Computed values

Crystal, Space group, Case, Method, Remark, Result, expt.
In2N4ScY, "P2/m, #10", "neutral antisite Y on the Sc sublattice (Y_Sc), supercell of 32 atoms", HSEsol, -, calculated max. energy gap near EF 2.898 eV; calculated gap between the highest occupied and lowest unoccupied levels 2.898 eV, -
AlN2Sc, "P4mm, #99", -, DFT (r2SCAN), -, a 3.067 angstrom; c-axis length 12.73 angstrom, -
Bi2Cl2STe, "P3m1, #156", "Sb on the Te site (Sb_Te), dopant: Sb, 25%", GAM, "doubtful: the moment doesn't fit the electron count, so bands are partly filled on this k-mesh", total spin moment ms of the cell 0.556 Bohr magnetons; largest single-site spin moment (m_max) 0.109 Bohr magnetons, -
AgCu5Pt4 (101), "P4/mmm, #123", film thickness 8.1 Å, hybrid DFT (HSE06), -, DOS near EF (about ±0.2 eV) 0.340 states/eV per atom, -
Ba3Sr2SnS6, C2, -, hybrid DFT (HSE06), -, formation enthalpy -1.95 eV atom⁻¹, -
AlCuF6, "R-3, #148", "neutral H at an interstitial site (H_i), 32-atom cell, chemical potentials of the pure elements", DFT-PBEsol, -, defect formation enthalpy ΔHf -2.03 eV, -
Al4Ni, "I4/mmm, #139", -, PBEsol+DMFT, -, maximum PM-phase persistent d-shell moment 0.017 Bohr magnetons; maximum equal-time d-shell moment 0.929 Bohr magnetons; mass enhancement m*/m 1.047, -
S2Sn, "R-3m, #166", -, HSEsol, -, calculated max. energy gap near EF 2.164 eV; calculated gap between the highest occupied and lowest unoccupied levels 2.164 eV, "S2Sn (P-3m1): band gap = 2.28 eV (single crystal, 300 K, indirect, XPS and IPES)"
AlNbTiW (110), "F-43m, #216", film thickness 6.7 Å, DFT-PBEsol, -, DOS near EF (about ±0.2 eV) 0.798 states/eV per atom, -
MgO2Zn, "P4/nmm, #129", "Cu on the Zn site (Cu_Zn), site fraction 1/8", DFT (r2SCAN), -, a 3.003 angstrom; c-axis length 8.445 angstrom; avg. dopant–NN distance (6 neighbors) 2.124 angstrom; relative change in volume per atom -0.020 %, -
Pd2W (100), "Immm, #71", film thickness 4.1 Å, hybrid DFT (HSE06), doubtful, DOS near EF (about ±0.2 eV) 0.861 states/eV per atom, -
S3Sn2, -, sheet, TPSS, -, VBM depth below vacuum 5.69 eV, -
Ca2Ga4PtZn3, "P-4m2, #115", "Sr on the Ca site (Sr_Ca), site fraction 1/8", HSE12s, doubtful, DOS near EF (about ±0.4 eV) 0.328 states/eV per atom, -
Ti2Sn3S4Se6, Cm, "sheet, 1 layer", HISS, doubtful, VBM depth below vacuum 6.64 eV, -
YPd2Si2, I4/mmm, "Pt substituting for Pd, 25% Pt", DFT (r2SCAN), -, DOS near EF (about ±0.4 eV) 0.470 states/eV per atom, -
Rb2N3I, P4/mbm, "(100) surface, 6.2 Å film", HISS, -, VBM depth below vacuum 6.47 eV, -
Al2Ga3P4Sb, "Cm, #8", "Sn on the Al site (Sn_Al) (next to 4 P), site fraction 1/6", SCAN+rVV10, doubtful: it includes the strain energy of another functional's geometry, substitution energy E_sub 2.44 eV, -
Bi4MgO8, "P1, #1", "As on the Bi site (As_Bi) (site 3 of 4), site fraction 1/8", r2SCAN0, -, calculated gap between the highest occupied and lowest unoccupied levels 3.233 eV, -
AuCuNi2Sn4 (10-10), "P-3m1, #164", film thickness 7.0 Å, DFT (r2SCAN), -, DOS near EF (about ±0.2 eV) 0.565 states/eV per atom, -
Ag4Al7, P1, "Li substituting for Ag (site 2 of 4), 1 in 12", DFT (r2SCAN), -, DOS near EF (about ±0.4 eV) 0.292 states/eV per atom, -
CaGa2Nd2Ni4, "C2/m, #12", -, DFT (r2SCAN), -, total magnetic moment per atom 0.74 μ_B/atom, -
L21 CuNi2Sb (110), -, film thickness 8.3 Å, hybrid DFT (HSE06), -, DOS near EF (about ±0.2 eV) 0.470 states/eV per atom, -
Nb2CuAl3, P63/mmc, "(10-10) surface, 13.3 Å film", mBEEF, -, vacuum work function 4.27 eV, -
CoNi2Pd, "P-6m2, #187", -, BEEF-vdW, doubtful: it includes the strain energy of another functional's geometry, formation enthalpy 0.09 eV atom⁻¹, -